{"compound": "PdK2S2", "space_group": "Cmc2_1", "method": "PET-OMAD-S (machine-learned potential)", "ΔEf [eV atom⁻¹]": -0.93}
{"compound": "lithium metatantalate", "space_group": "Pnma", "system": "6 GPa", "method": "TASK", "calculated band gap [eV]": 4.10, "expt.": "LiTaO3 (R3c) at ambient pressure: band gap 4.7 eV"}